crystal & method & remark & result \\
\hline
LiNbO$_3$(11−20) covered by Sn(100) & r2SCAN+rVV10 & - & metal–substrate distance 2.31 Å \\
a-Al$_2$O$_3$–crystalline PtV interface & r2SCAN with HSE06 band edges & a learned potential made the glass; doubtful & hole injection barrier 3.868 eV \\
a-Sc$_{0.7}$La$_{0.3}$O$_{1.5}$/GaN & r2SCAN with hybrid band edges & a learned potential made the glass & valence-band offset ΔE$_v$ (hole barrier) 0.877 eV \\
Fm-3m LuS(100) on P41212 MgAs4(100) & r2SCAN+rVV10 & - & shortest distance across the interface 2.70 Å; interface dipole barrier -2.07 eV \\